First-principles data

## substitutional P on the C site with added H near the SiO2/4H-SiC{0001} interface, 3.8 Å into the 4H-SiC from interface 1, the Si face, (0001), of 4H-SiC against SiO2
DFT-HSE06 results
remark: one site in one model; the passivant doesn't stay bonded at the defect; this method missed its lab check
(+2/0) charge transition level above the VBM of 4H-SiC: 1.35 eV